Calculated properties

compound; space group; system; method; remark; result
aurous chloride; P42/ncm, no. 138; -; MACE-MPA-0+D3(BJ) (machine-learned potential); -; min. optical phonon freq. at Γ (imag. as negative) 28.25 cm⁻¹
ZrS2; P-3m1; -; B3LYP; -; computed direct gap Eg,dir 2.586 eV
IrCo2; P-3m1, no. 164; at 20 GPa; GGA-PBE; not the ground state; "electronic density of states near the Fermi level (within about 0.2 eV) 1.271 states/eV per atom; ⟨vF⟩ 3.337 10⁵ m/s; DOS spin polarization near EF -11.86 %; largest atomic spin magnetic moment 1.521 μB"
ordered AlTa0.5Nb0.5Se4; C2/m, no. 12; -; revPBE; -; electronic density of states near the Fermi level (within about 0.4 eV) 0.268 states/eV per atom